Simulation summary

tetragonal Ni$_{7}$Fe [#139], neutral $\mathrm{V_{Fe}}$ defect, 32 atoms per supercell / r²SCAN / mean density of states in a window of roughly ±0.4 eV centred on E$_{F}$ 0.900 states/eV per atom / spin polarization near E$_{F}$ -69.16 % / total magnetic moment per cell 29.25 μB / max. atomic spin moment m$_{s}$ 3.187 μB
hexagonal Sn$_{3}$Zr$_{5}$S [#193], neutral $\mathrm{Zr_{Sn}}$ defect, 36 atoms per supercell / HSE / mean density of states in a window of roughly ±0.4 eV centred on E$_{F}$ 0.412 states/eV per atom